{"formula": "NaBaAs", "sg": "P4/nmm, tetragonal", "xc": "GGA-PBEsol", "remark": "doubtful: two programs disagree under PBEsol", "κ_L along the c axis at room temperature [W/(m K)]": 1.493}